Simulation summary

1. Sr-Au-Al compound Sr2Au5Al3 [Ibam]: r2SCAN 450 nm reflectance 65 %, 550 nm reflectance 70 %, 633 nm reflectance 72 %, 650 nm reflectance 71 %